First-principles data

## LuPtGa (Pnma), at the r2SCAN equilibrium geometry, lattice constants ordered b < a < c
LAK results
mean Fermi velocity: 6.13 ×10⁵ m/s

## Ni3AuSi6 (R-3m), r2SCAN structure
HSE06 results
mean Fermi velocity: 11.6 ×10⁵ m/s